[DFT (r2SCAN)] chromium dinitride (P6_3/mmc): electron density of states mass = 5.0 m_e, effective density of conduction states at 300 K = 2.8e+20 per cm³, distance to the next conduction band = 0.00 eV, hole mass = 0.69 m_e, hole density of states mass = 1.7 m_e, effective density of valence states at 300 K = 5.8e+19 per cm³
[r²SCAN+U] Na2CoGa2O6 (C2/m): electron density of states mass = 8.9 m_e, effective density of conduction states at 300 K = 6.6e+20 per cm³, distance to the next conduction band of its spin = 0.09 eV, hole mass = 2.6 m_e, hole density of states mass = 3.4 m_e, effective density of valence states at 300 K = 1.6e+20 per cm³
[DFT (r2SCAN)] LiCe3S6 (Cmc21): electron density of states mass = 22 m_e, effective density of conduction states at 300 K = 2.6e+21 per cm³, distance to the next conduction band of its spin = 0.10 eV, hole density of states mass = 28 m_e, effective density of valence states at 300 K = 3.7e+21 per cm³, distance to the next valence band of its spin = 0.65 eV
[r²SCAN+U] NaSr3UO6 (R-3c): electron density of states mass = 4.2 m_e, effective density of conduction states at 300 K = 2.2e+20 per cm³, distance to the next conduction band of its spin = 0.00 eV, distance to the conduction bottom of the other spin = 0.21 eV, hole density of states mass = 24 m_e, effective density of valence states at 300 K = 3e+21 per cm³
[r²SCAN+rVV10] Rb5NpS6 (C2/m): electron density of states mass = 32 m_e, effective density of conduction states at 300 K = 4.5e+21 per cm³, distance to the next conduction band = 0.39 eV, hole mass = 4.8 m_e, hole density of states mass = 6.9 m_e, effective density of valence states at 300 K = 4.5e+20 per cm³
[DFT (r2SCAN)] Cs2K2Au2O (C2/m): electron density of states mass = 0.74 m_e, effective density of conduction states at 300 K = 1.6e+19 per cm³, distance to the next conduction band = 0.90 eV, hole mass = 6.3 m_e, hole density of states mass = 9.4 m_e, effective density of valence states at 300 K = 7.2e+20 per cm³
[r²SCAN+rVV10] CsRb2Mg2Cl7 (I4/mmm): electron density of states mass = 0.44 m_e, effective density of conduction states at 300 K = 7.4e+18 per cm³, distance to the next conduction band = 0.61 eV, hole mass = 4.9 m_e, hole density of states mass = 7.0 m_e, effective density of valence states at 300 K = 4.7e+20 per cm³
[r²SCAN+U] Bi2FeAlO6 (R3): electron density of states mass = 5.9 m_e, effective density of conduction states at 300 K = 3.6e+20 per cm³, distance to the next conduction band of its spin = 0.04 eV, hole mass = 2.8 m_e, hole density of states mass = 8.7 m_e, effective density of valence states at 300 K = 6.5e+20 per cm³
[DFT (r2SCAN)] potassium trifluoroberyllate (P2_12_12_1): electron density of states mass = 0.62 m_e, effective density of conduction states at 300 K = 1.2e+19 per cm³, distance to the next conduction band = 0.83 eV, hole mass = 16 m_e, hole density of states mass = 20 m_e, effective density of valence states at 300 K = 2.2e+21 per cm³
[r²SCAN+U] NH4VP2O7 (P21/c): electron density of states mass = 6.0 m_e, effective density of conduction states at 300 K = 3.7e+20 per cm³, distance to the next conduction band of its spin = 0.00 eV, distance to the conduction bottom of the other spin = 1.28 eV, hole mass = 36 m_e, hole density of states mass = 14 m_e
[DFT (r2SCAN)] TaVRu2Sb2 (Pm): electron density of states mass = 0.58 m_e, effective density of conduction states at 300 K = 1.1e+19 per cm³, distance to the next conduction band = 0.07 eV, hole mass = 0.77 m_e, hole density of states mass = 1.3 m_e, effective density of valence states at 300 K = 3.9e+19 per cm³
[r²SCAN+rVV10] Tl2HfBr4Cl2 (C2/m): electron density of states mass = 1.9 m_e, effective density of conduction states at 300 K = 6.3e+19 per cm³, distance to the next conduction band = 0.21 eV, hole mass = 1.2 m_e, hole density of states mass = 2.1 m_e, effective density of valence states at 300 K = 7.7e+19 per cm³
[DFT (r2SCAN)] 4H-SiC (P63mc): electron density of states mass = 0.77 m_e, effective density of conduction states at 300 K = 1.7e+19 per cm³, distance to the next conduction band = 0.12 eV, hole mass = 1.3 m_e, hole density of states mass = 2.3 m_e, effective density of valence states at 300 K = 8.7e+19 per cm³; vs experiment: hole mass 1 m_e (4H, density-of-states)
[r²SCAN+U] NiSb3(PO4)6 (R3): electron density of states mass = 9.5 m_e, effective density of conduction states at 300 K = 7.4e+20 per cm³, distance to the next conduction band of its spin = 1.69 eV, distance to the conduction bottom of the other spin = 2.69 eV, hole mass = 24 m_e, hole density of states mass = 18 m_e
[r²SCAN+rVV10] Tl3LaY2S6 (C2/m): electron density of states mass = 3.0 m_e, effective density of conduction states at 300 K = 1.3e+20 per cm³, distance to the next conduction band = 0.02 eV, hole mass = 0.39 m_e, hole density of states mass = 0.42 m_e, effective density of valence states at 300 K = 6.9e+18 per cm³
[r²SCAN+rVV10] K8As2Se (Immm): electron density of states mass = 0.21 m_e, effective density of conduction states at 300 K = 2.4e+18 per cm³, distance to the next conduction band = 1.16 eV, hole mass = 4.4 m_e, hole density of states mass = 7.5 m_e, effective density of valence states at 300 K = 5.1e+20 per cm³